## CHNC* on Mo(111)
rev-vdW-DF2 results
d(C_ads–Mo_surf), shortest: 2.15 Å
d(N_ads–Mo_surf), shortest: 2.15 Å
maximum C–N bond distance in the adsorbate: 1.41 Å
adsorbate C–H bond length: 1.10 Å